First-principles data

In5As2P2Sb (space group P1, no. 1)
functional: MACE-MPA-0 (machine-learned potential)
volume: 29.4 Å³/atom

betaII-Li2MnSiO4, neutral O vacancy defect (v_O) (site 1 of 3), calculated in a cell of 32 atoms
functional: HSE
computed widest gap near the Fermi level: 3.811 eV
computed gap between filled and empty levels: 3.811 eV
net spin moment of the cell: 20 μB
largest spin moment on one atom: 4.282 μB